Simulation summary

crystal	symmetry	method	density of states within about 0.4 eV of the Fermi level [states/eV per atom]
VNi3Se4	P-43m, no. 215	optB88-vdW	0.875